Calculated properties

r2SCAN meta-GGA predicts that an O atom (bonded to 1 In and 2 Ga; 3.90 Å from the defect) at an O vacancy (charge 0; the missing O was bonded to 4 In; nearest metals In at 1.9 Å, In at 2.1 Å, In at 2.2 Å, Ga at 3.3 Å and In at 3.6 Å) in amorphous In-Ga oxide (In:Ga = 1:2) (remark: such values missed their lab check; a learned potential made the glass) has a NQCC C_Q for ¹⁷O of 6.09 MHz and a quadrupolar asymmetry of 0.44. HSE06 on r2SCAN geometries predicts that an O atom (bonded to 2 In, 1 Ga and 1 Zn; 2.64 Å from the defect) at interstitial H (charge +1; as a hydroxyl; nearest metals Zn at 2.6 Å, Ga at 2.7 Å, In at 2.7 Å, Zn at 2.7 Å and Zn at 2.8 Å) in a-InGaZnO<sub>4</sub> model prepared by cooling at 270 K/ps (remark: such values missed their lab check; a learned potential made the glass; the sign means little, as η is near 1) has a NQCC C_Q for ¹⁷O of -0.77 MHz. r2SCAN meta-GGA predicts that an O atom (bonded to 3 In and 1 Ga; 3.25 Å from the defect) at interstitial H (charge -1; as a hydroxyl; nearest metals Ga at 2.4 Å, Ga at 2.5 Å, In at 2.6 Å, Zn at 3.0 Å and In at 3.1 Å) in amorphous InGaZnO_x (In/Ga/Zn molar ratio 5/1/3) (remark: such values missed their lab check; a learned potential made the glass; it may ionize in a larger cell; metals trap two of the electrons, and in HSE06 such forms are almost never as stable as charge +1; includes a lasting rearrangement of the glass) has a NQCC C_Q for ¹⁷O of 2.65 MHz and a quadrupolar asymmetry of 0.41. LAK on r2SCAN geometries gives an O atom (bonded to 2 In and 2 Ga; 3.54 Å from the defect) at interstitial H (charge +1; as a hydroxyl; nearest metals Ga at 2.4 Å, In at 2.6 Å, In at 2.6 Å, In at 2.9 Å and Ga at 3.2 Å) in amorphous InGaZnO_x (In/Ga/Zn molar ratio 4/1/1) (remark: such values missed their lab check; a learned potential made the glass) a NQCC C_Q for ¹⁷O of 2.89 MHz.